According to DFT-r2SCAN, the S_Mo defect in molybdenum (space group Im-3m, no. 229) (remark: the same calculation in PBEsol missed its lab check) has a relaxation volume of -3.0 Å^3, a lower bound over defect orientations of the formation energy change per unit tensile biaxial strain in the (110) plane of 56 meV/%, a biaxial strain coefficient of the defect formation energy ((110) plane, tensile positive), highest value over all orientations of 60 meV/%, a rate of change of the formation energy with uniaxial-stress tensile strain along [100], lowest value over orientations of 24 meV/% and a strain sensitivity of the defect formation energy under [100] uniaxial tensile stress, signed maximum over orientations of 30 meV/%.

At the RPBE on r²SCAN geometries level, Pt_Cu at the (111) intrinsic stacking fault in copper (space group Fm-3m, no. 225) (remark: not checked against measurements) shows a segregation energy at the site closest to the fault plane (negative = bound) of 0.009 eV and a segregation energy at the lowest-energy site near the fault (negative = bound) of -0.005 eV.

According to r²SCAN+SOC + Boltzmann transport with a constant mean free path, Cu4Hf3Ge2 (space group P-62m, no. 189) (crystal structure from r2SCAN) (remark: the same calculation in r2SCAN missed its lab check) has an apparent carrier density 1/(e·abs(⟨RH⟩)) at 295 K of 1.59 ×10²² cm⁻³ and a Hall mobility μH at 295 K per nanometer of mean free path of 1.31 cm² V⁻¹ s⁻¹.

At the scalar-relativistic MP2 level, a single gas-phase pair of neutral S and Sr atoms (lowest-energy state found, with respect to the isolated atoms) (remark: not checked against measurements) shows a pair potential V(r) at r = 0.2 Å of 11182.5 eV, a pair potential V(r) at r = 0.25 Å of 6853.4 eV, a pair potential V(r) at r = 0.3 Å of 4467.5 eV, a pair potential V(r) at r = 0.35 Å of 3083.4 eV, a pair potential V(r) at r = 0.4 Å of 2229.7 eV and a pair potential V(r) at r = 0.45 Å of 1637.7 eV.

At the ωB97X-D3(BJ) level, gaseous BFI2 (name: fluorodiiodoborane) shows a zero-point vibrational energy (ZPVE) of 0.203 eV.

According to r²SCAN+rVV10, H2 adsorbed on a full inhibitor layer of acetic acid (bound by AcOH → C2H3O2* + ½ H2; 7.6 per nm²) on bare (0001) face of ruthenium (simulation cell cross-section 1.57 nm²) (remark: this method missed its lab check on layers' densities and losses; includes a rearrangement of the surface) has a ΔE_ads for the molecularly adsorbed state (negative = stable) of -0.17 eV.

According to r²SCAN+rVV10, wurtzite-type Al0.75Sc0.25N doped with silicon on 8.33% of the cation sites and carbon on 8.33% of the anion sites (cell and ions relaxed to zero stress, single Al32Sc12Si4C4N44 SQS cell) has an average Born dynamical charge of Al transverse to the c axis of 2.60 e, a mean Z*zz of Al (z ∥ c) of 2.74 e, an average Born dynamical charge of Si transverse to the c axis of 3.01 e, a mean Z*zz of Si (z ∥ c) of 3.07 e, an average Born dynamical charge of Sc transverse to the c axis of 3.07 e and a mean Z*zz of Sc (z ∥ c) of 3.34 e.

At the HSE06 on r²SCAN geometries level, an O atom (neighbours Ga at 1.90 Å (which has 4 O), Ga at 1.93 Å (4 O), Zn at 1.99 Å (3 O), Zn at 2.20 Å (4 O); 2.45 Å from the defect) at an O vacancy holding two H (charge +1; as two H on metals; the missing O was bonded to 2 Ga and 1 Zn; nearest metals Ga at 2.0 Å, Zn at 2.0 Å, Ga at 2.4 Å, Zn at 3.1 Å and Ga at 3.2 Å) in amorphous oxide of Ga and Zn in the atomic ratio 1:1 (remark: a learned potential made the glass; the structure isn't a minimum in HSE06; this form is never the stable one in HSE06) shows a s-orbital spin population in the atom's PAW sphere of 0.005 electrons and a p spin population ρp inside the atom's PAW sphere of 0.042 electrons.